Computed values

GeO2 on Ge(001), interstitial H (charge +1; 4.1 Å into the Ge from the interface; nearest its centre are H at 0.0 Å, Ge at 1.7 Å and Ge at 1.7 Å) in a stack / PBEsol on HSE06 geometries (remark: atoms' shifts narrowly missed their lab check; one small model of the interface) / initial-state contribution to the defect-induced Ge 2p binding-energy shift ΔEB, averaged over 2 atoms at a distance of 4.1 Å from the defect center: 0.24 eV / initial-state contribution to the defect-induced Ge 2p binding-energy shift ΔEB, averaged over 3 atoms at a distance of 4.3 Å from the defect center: 0.23 eV